Ca1 Mo1 O6 Sr2 (space group C2/m, #12) by HISS → Debye temperature (elastic) 466.6 K
C3 In1 N1 Sn3 (space group Pm, #6) by SevenNet-0 (machine-learned potential) → Debye temperature (elastic) 405.3 K
Ag1 Cl2 Cu1 (space group P-4m2, #115) by AM05 → Debye temperature (elastic) 142.6 K
B3 Ga2 P5 (space group Imm2, #44) by PBEsol → Debye temperature (elastic) 674.1 K
tantalum monosulfide (space group P-6m2, #187) by PBEsol → Debye temperature (elastic) 395.3 K
Cu1 Ir1 Sn1 Zn1 (space group I-4m2, #119) by PBEsol → Debye temperature (elastic) 300.6 K
Ba3WO6 (space group C2/m) by PBEsol → Debye temperature (elastic) 244.3 K
CdSnSTe (space group Pmm2) by PBEsol → Debye temperature (elastic) 202.6 K
Ga5N4As (space group I-4m2) by PBEsol → Debye temperature (elastic) 477.2 K
TaNbMo2P4 (space group Amm2) by PBEsol → Debye temperature (elastic) 543.6 K
Hf2 Li1 Ti1 (space group P4/mmm, #123) by HISS → Debye temperature (elastic) 283.4 K
Cd2 Se1 Te4 Zn3 (space group R3m, #160) by PBEsol → Debye temperature (elastic) 199.6 K
Au2 Ba2 Sn1 (space group Immm, #71) by PBEsol → Debye temperature (elastic) 161.9 K
YAgSe2 (space group P-421m) by PBEsol → Debye temperature (elastic) 247.2 K
Ga1 In4 Sb5 (space group Imm2, #44) by PET-OMAD-S (machine-learned potential) → Debye temperature (elastic) 195.7 K
Ta3Pt4Cu (space group Pmmm) by PBEsol → Debye temperature (elastic) 314.1 K
Ti1 V10 Zr1 (space group C2/m, #12) by PET-OMat-S (machine-learned potential) → Debye temperature (elastic) 234.4 K
Si6 Ta1 Zr2 (space group C222, #21) by PBEsol → Debye temperature (elastic) 582.1 K
Ni1 Si1 Y1 (space group P-6m2, #187) by r2SCAN (remark: doubtful: it relaxed to a cell whose proportions differ from the given one's by over 8%) → Debye temperature (elastic) 368.4 K
La2 P1 Se1 (space group P4/mmm, #123) by PBEsol → Debye temperature (elastic) 299.9 K
Ca1 H6 Pd1 (space group R-3m, #166) by PBEsol+SOC → Debye temperature (elastic) 454.9 K
Cd2 Mg1 Se4 Zn1 (space group R3m, #160) by HSE03 → Debye temperature (elastic) 217.4 K
TiRhAl2 (space group P-6m2) by r2SCAN → Debye temperature (elastic) 500.3 K
AlInPBi (space group Pmm2) by HSE06 → Debye temperature (elastic) 247.8 K